- monoclinic ordered YSc0.5In0.5Al4N6 (No. 8): DFT-LDA (remark: doubtful: it includes the strain energy of another functional's geometry) E_mix (ref. YScAl4N6 and YInAl4N6, both Cm) -1.696 meV/atom